Simulation summary

the reaction IrH(PF3)4* → Ir(PF3)4* + H* on Ir(111) precovered with 1.9 PF3 per nm², 1.61 nm² cell; harmonic transition-state theory on r2SCAN+rVV10//rev-vdW-DF2 (remark: the same calculation in rev-vdW-DF2 missed its lab check on clean surfaces' barriers; any barrier to entering the layer is left out; no saddle, as the path falls straight to the products; may be too fast, as any rise to the separated fragments isn't counted; further bonds break past the saddle); log10 of the probability of reaction per impinging gas molecule at 300 °C, provided the layer does not block it 0.0
CO/InAs(110), clean surface, coverage 0.64 per nm², intact; RPBE-D3//r2SCAN+rVV10 (remark: the same calculation in r2SCAN+rVV10 missed its lab check); adsorption energy, defined as E(adsorbate/surface) − E(surface) − E(free adsorbate) -0.22 eV
HF2⁻-mediated Y–O bond scission in the Y2O3 model cluster Y(OH)F(H2O)-OY(OH)2(H2O) in water, 3 further explicit waters, etchant at 1 mol/L, a path on which the metal first binds the new group; ωB97M-V/SMD//B3LYP-D4 (remark: this method missed its lab check; the metal has fewer neighbors than in many solids, so may react far more easily than its film; the metal may hold too few waters; ωB97M-V's barriers on metals are below measured ones; forms with a further bridge, which can be much lower, were left out); gas-phase electronic energy component of the Gibbs free energy of activation at 25 °C 116.1 kJ/mol; implicit solvation contribution to the free energy barrier at 25 °C -56.6 kJ/mol; zero-point energy contribution to the Gibbs free energy of activation at 25 °C -9.0 kJ/mol; ΔH_therm contribution to ΔG‡(25 °C) 1.5 kJ/mol; −TΔ‡S (25 °C) -3.3 kJ/mol
aqueous PAA + HF oxidation of the Ge–Si bond of GeH3–SiH3, a SiGe cluster model, 3 further explicit waters, etchant at 1 mol/L, its parts already together, one-step oxidation; ωB97M-V/C-PCM//B3LYP-D4 (remark: this method missed its lab check; the change with temperature is unreliable; ωB97M-V's barriers for Ge and SiGe are far above those from measured etch rates); log10 of the reaction rate per bond in 1/s from the Eyring equation at 80 °C with the preassociated etchant complex at 1 M -8.1
tantalum disilicide (TaSi2) (space group #180), vacancy-assisted vanadium migration, on Ta's site, paired with a vacancy of Ta; r2SCAN (remark: this method missed its lab check; an upper bound); activation energy for diffusion with a frozen-in vacancy concentration 5.65 eV
V_As near the interface of coherently strained In0.5Al0.5As on In0.5Ga0.5As(001), 0.7 Å into the In0.5Ga0.5As from interface 1, at a site bonded to 1 Al + 1 Ga + 2 In; HSE06 (remark: one site in one model); net magnetic moment (spin only) in charge state +2 1 μB; shortest In–In internuclear distance across the vacancy with defect charge q = +2 3.93 angstrom; Hirshfeld spin moment of the In atom carrying the most spin, charge state +2 0.25 μB
zirconium nitride (ZrN) (space group #225), O interstitial, under 1 bar each of H2O and H2, if no compound forms; RPBE on rescaled r2SCAN geometries (remark: not checked against measurements); common logarithm of the equilibrium O-to-host atom ratio in solid solution at 100 °C -30.4; common logarithm of the equilibrium O-to-host atom ratio in solid solution at 400 °C -18.0; common logarithm of the equilibrium O-to-host atom ratio in solid solution at 800 °C -12.1
tetragonal perovskite barium titanate, Ti-site Li; r2SCAN (remark: the perfect host is probably unstable at 0 K; this charge state isn't settled); local magnetic moment on the Li atom in charge state 0, within its PAW sphere 0.00 μB
gas-phase addition of GeH4 to WO2Cl2 to form W(GeH3O)(OH)Cl2; ωB97M-V//ωB97X-D3(BJ) (remark: not checked against measurements; strong spin-orbit coupling is left out); 298 K activation enthalpy for the singlet channel measured from the separated-reactant asymptote 220.5 kJ/mol
single Hf atom on freestanding monolayer 1H-MoSe2 with one Mo and its six coordinating Se atoms removed, where it lands, in a periodic sheet of 74 atoms; HSE06+rVV10 on r2SCAN+rVV10 geometries; HOMO energy relative to the vacuum level on the atom's side -5.63 eV; E_LUMO vs. vacuum level on the side with the atom -5.24 eV
alpha-Al2O3 (space group R-3c), Ca on Al's site next to F on O's site, charge +1, spin 1/2, about C1 symmetry, nucleus: Ca with 5 O at 2.07 to 2.30 Å and 1 F at 2.10 Å, part of the defect, 4.06 Å from the atom with the most spin; HSE06 (remark: the isotropic part lacks core polarization); ⁴³Ca Fermi contact coupling -11.8 MHz; anisotropic ⁴³Ca hyperfine constant b (A∥ = a + 2b) -3.55 MHz
hydroxylated monoclinic HfO2(-111), with 2.3 terminal OH and 2.3 bridging OH per nm², reaction O-H* + ZnCl2 → O-ZnCl* + HCl (first ligand exchange), 1.31 nm² cell; RPBE//r2SCAN+rVV10 (remark: r2SCAN+rVV10 missed its lab check on barriers; the path ends above the lowest product, and the step's own rise may be far lower); overall energy barrier including desorption (largest rise from any state to a subsequent one) 2.11 eV
amorphous InZnO_x (In/Zn = 1/3), Zn atom (bonded to 4 O; 3.61 Å from the defect) at interstitial H (charge -1; as H on metal; nearest metals Zn at 1.6 Å, Zn at 1.9 Å, In at 2.2 Å, Zn at 3.0 Å and Zn at 3.1 Å); r2SCAN (remark: not checked against measurements; a learned potential made the glass; usually not the lowest form at this charge; without the cell's charged background, about 0.2 eV higher per unit of positive charge; with the core hole its sign may differ); initial-state zinc 1s core-electron binding energy minus its mean value in the film without defects 0.09 eV; ΔE_B(Zn 1s, initial state) with respect to the same site in the defect-free cell -0.05 eV
bare β-Ga2O3(010), band of the antisymmetric N-C stretch of CH3 bonded to N (mixed with the skeletal bend at Ga bonded to N and three O; one mode per cell) at the reacting site after the step SiMe3(NMe2) → SiMe3* + NMe2*, 1.4 nm² cell; rev-vdW-DF2 (remark: the product may have lower forms); bond length averaged over the stretching bonds 1.494 angstrom
reaction COH* → OH* + C* on Si-terminated HfSi(210) (axes b < c < a); optB88-vdW//rev-vdW-DF2 (remark: the same calculation in rev-vdW-DF2 missed its lab check); forward barrier E_a,fwd, referenced to the adsorbed reactant 0.58 eV
monoclinic zirconia (space group #14), Zr-site Pt, net spin 1 μB at charge +1 and 0 μB at charge 0; DD-r2SCAN; ΔQ (+1/0) 2.31 amu^½ Å; max. atomic displacement, +1/0 0.16 angstrom
Al(CH3)2Cl adsorbed on the CH3-precovered (7.9 nm⁻²), Al/Rh-terminated RhAl(110) surface, 1.01 nm² cell; optB88-vdW//rev-vdW-DF2 (remark: the same calculation in rev-vdW-DF2 missed its lab check on clean surfaces); energy of adsorption (negative = exothermic) -0.71 eV
ZnO(10-10) (wurtzite), fluorinated, 11.9 F per square nanometre, Cl atom (in Cl3Si; bonded to Si; one of 3 alike) of reacted SiCl4 (split into Cl3Si (on O) and Cl (on Zn)), coverage 0.75 per nm²; HSE06 ΔSCF on r2SCAN+rVV10 geometries (remark: its lab check passed, but had no case like this; the surface is metastable, as it has a lower form; other products may be lower); Cl 2p3/2 binding energy (referenced to the vacuum level of the adsorbate-free surface, calibrated to one measured line) 206.90 eV
β-silicon carbide, Si-site Rh, net spin 0 μB at charge +1 and 1 μB at charge 0; HISS (remark: such values missed their lab check); lattice relaxation energy in charge state +1, starting from the relaxed structure of charge state 0 0.34 eV; Huang–Rhys factor S for relaxation in charge state +1 from the geometry of charge state 0 4.9; ħΩ (charge +1, +1/0 configuration coordinate) 61 meV; lattice relaxation energy in charge state 0, starting from the relaxed structure of charge state +1 0.35 eV; Huang–Rhys factor S for relaxation in charge state 0 from the geometry of charge state +1 4.9; ħΩ (charge 0, +1/0 configuration coordinate) 63 meV
dimolybdenum carbide (Mo2C) (space group #60), ζ-Fe2N-type structure, axes a < c < b, in tension along [100], other stresses relaxed; r2SCAN; transverse strain ε_⊥ orthogonal to [010] and the load under an applied tensile strain of 1% -0.3 %; transverse strain ε_⊥ orthogonal to [010] and the load under an applied tensile strain of 2.5% -0.9 %; transverse strain ε_⊥ orthogonal to [010] and the load under an applied tensile strain of 5% -1.8 %; transverse strain ε_⊥ orthogonal to [010] and the load under an applied tensile strain of 7.5% -2.6 %; transverse strain ε_⊥ orthogonal to [010] and the load under an applied tensile strain of 10% -3.3 %; transverse strain ε_⊥ orthogonal to [010] and the load under an applied tensile strain of 12.5% -3.8 %
reaction 1/3 [CuCl]3(g) + 1/2 SiH4(g) → Cu(s) + 1/2 SiCl2(g) + H2(g); optB88-vdW//rev-vdW-DF2 (remark: this method missed its lab check, putting depositions too far uphill); reaction energy from total electronic energies -0.30 eV; thermodynamic driving force as ΔG of reaction at 200 °C, each gas at 1 bar -0.70 eV; thermodynamic driving force as ΔG of reaction at 300 °C, each gas at 1 bar -0.77 eV; thermodynamic driving force as ΔG of reaction at 400 °C, each gas at 1 bar -0.85 eV
gas-phase reaction Ta(CH3)Cl2I2 + HI → TaCl2I3 + CH4; ωB97X-D3(BJ); length of the new tantalum–iodine bond in the first reaction product 2.61 angstrom; Ta-I Mayer BO (bond formed, product 1) 1.25; Ta Hirshfeld charge (first product) 0.42 e; H-C bond length in the second product (bond formed by the reaction) 1.10 angstrom; Mayer bond order of the second product's new hydrogen–carbon bond 1.00
gallium nitride (GaN), Ga-site Al neighboring Ga-site Cd, charge 0, spin 1/2, about Cs symmetry, nucleus: Ga with 4 N at 1.94 to 1.95 Å, 3.52 Å from the atom with the most spin; r2SCAN on HSE06 geometries (remark: the isotropic part lacks core polarization; in a test radical the isotropic part was over 25% off the all-electron value); isotropic hyperfine parameter a(⁶⁹Ga) -18.7 MHz; Ga-69 dipolar hyperfine constant A_dip (A∥ = A_iso + 2A_dip) 0.51 MHz
F diffusion into the Pd(111) surface, the most weakly bound atom of an adsorbed layer of 10.1 F atoms/nm² (6 per cell), with the others left on the surface, from its most stable site on the surface to that up to 2.15 Å deep; BEEF-vdW on rescaled rev-vdW-DF2 geometries (remark: not checked against measurements; metastable, as a structure with a displaced host atom lies lower; the saddle leads to a state with a displaced host atom; not the effective barrier, as the route passes a lower minimum that would trap the atom); energy of the saddle point relative to the starting site, without zero-point energy 0.25 eV
bilayer of a-Al2O3 on top of a-InGaZnO4, Ga atom (bonded to 1 H at 1.70 Å and 4 O at 1.88 to 1.95 Å; bonded to the added H; 0.8 Å into the amorphous InGaZnO4 from the interface) at an O vacancy with added 2 H (charge +2; 1.7 Å into the amorphous InGaZnO4 from the interface) in a stack; HSE06 ΔSCF (remark: atoms' shifts narrowly missed their lab check; one small model of the interface); Ga 2p chemical shift from the average binding energy in the bulk-like region of the amorphous InGaZnO4 in the absence of the defect 0.53 eV
gas-phase dissociative electron attachment e⁻ + HfCp(NMe2) → Hf(NMe2) + Cp⁻; CCSD(T)//ωB97X-D3(BJ) (remark: not checked against measurements); thermodynamic energy threshold E_thr at 0 K 2.36 eV
aluminum arsenide (AlAs) (space group #216), in uniaxial strain normal to (111), lateral lattice held; PBEsol; true stress σ at a tensile strain of 1.2% 1.65 GPa; true stress σ at a tensile strain of 3% 4.03 GPa; true stress σ at a tensile strain of 6% 7.52 GPa; true stress σ at a tensile strain of 9% 10.4 GPa; true stress σ at a tensile strain of 12% 12.5 GPa; true stress σ at a tensile strain of 15% 13.8 GPa
bare NiAl(110), ordered monolayer of the phosphonic acid C11H26NO3P (R-PO(OH)2 → RPO3H* + ½ H2, R = 11-aminoundecyl), 3.46 molecules per nm², 2 per cell; r2SCAN+rVV10 on rev-vdW-DF2 geometries (remark: this kind of calculation missed its lab check; such changes were mostly too negative); WF shift vs. uncoated substrate -1.97 eV
adsorbate-free Si0.75Ge0.25(001)-2×1, band of the bend of SiH bonded to three Si (2 modes per cell) at the reacting site after the step AsH3(g) → AsH2* + H* (at the two atoms of one dimer (bare Si and bare Si)), 2.4 nm² cell; rev-vdW-DF2 (remark: the product may have lower forms); intensity-weighted centroid of the harmonic frequencies 596 cm^-1
diamond cubic Si (space group Fd-3m), interstitial Ru, net spin 1 μB at charge +1 and 2 μB at charge 0; HSE06; trap level E_t − E_v (0/+) 0.11 eV; trap depth E_c − E_t (0/+) 1.03 eV [measured: Si (Fd-3m): defect level above the valence band = 0.26 eV (for Ru, donor, probably interstitial, activation energy), defect level above the valence band = 0.26 eV (for Ru, donor, interstitial (uncertain))]
aluminum nitride (AlN), N-site S neighboring Al-site Zr, charge 0, spin 1, about C3v symmetry, nucleus: Al with 4 N at 1.83 to 1.91 Å, 3.2 Å from the atom with the most spin, mean of 6 alike; DD-PBE0 on HSE06 geometries (remark: the isotropic part lacks core polarization); a_iso(²⁷Al) 3.34 MHz; ²⁷Al anisotropic hyperfine constant b (A∥ = a + 2b) -0.54 MHz
HfSiO4 (space group I41/amd), N migration by the interstitial mechanism, path: the lowest for long-range travel, charge +3; PBEsol (remark: not checked against measurements); migration energy ΔE_m 2.30 eV; volume of migration, defined as +∂E_m/∂p 1.7 Å^3; strain derivative of the migration barrier for biaxial strain in the (001) plane (tensile positive) 21 meV/%; minimum strain derivative of the migration barrier over orientations, uniaxial stress along [100] (tensile strain positive) -25 meV/%; maximum strain derivative of the migration barrier over orientations, uniaxial stress along [100] (tensile strain positive) 45 meV/%